DFT results

Task: estimate the HSEsol result for the (100) surface plane of TiTa2Ge2 (P4/mbm) (6.7 Å thick film).
Answer: theoretical band gap 0.00 eV

Q: What does DFT-PBEsol give for the (100) surface plane of MgLaPd2Al (P4/nmm) (8.5 Å thick film)?
A: The theoretical band gap is 0.00 eV.